cubic In2O3, substitutional vanadium on the indium site, charge 0, spin 1, on the In site with 6 O at a mean 2.19 Å, about C2 symmetry, nucleus: In with 6 O at 2.12 to 2.25 Å, 3.35 Å from the atom with the most spin, mean of 2 alike by r2SCAN on HSE06 geometries → quadrupole coupling eQVzz/h of ¹¹⁵In -101 MHz, net spin on the atom (in its Voronoi cell) 0.004 electrons
InGaZnO4 [P2/m], Li on Zn's site next to Li on Zn's site, Ga and Zn ordered in rows, charge -1, spin 1/2, about Cs symmetry, nucleus: In with 6 O at 2.14 to 2.26 Å, 3.06 Å from the atom with the most spin by r2SCAN on HSE06 geometries → quadrupole coupling eQVzz/h of ¹¹⁵In 210 MHz, net spin on the atom (in its Voronoi cell) -0.003 electrons